Computed values

Crystal & Symmetry & Theory & Crystal density [g/cm³] & Energy above the lowest-energy combination of other phases [meV atom⁻¹] & Crystal binding energy relative to isolated atoms [eV/atom] \\
\hline
monoclinic Ca$_{5}$CAs$_{2}$ & P2$_{1}$/c, no. 14 & r²SCAN & 2.94 & 41 & 3.86 \\
Rb7InGe8Te12 & R3 & r2SCAN+rVV10 & 4.67 & 135 & 3.02 \\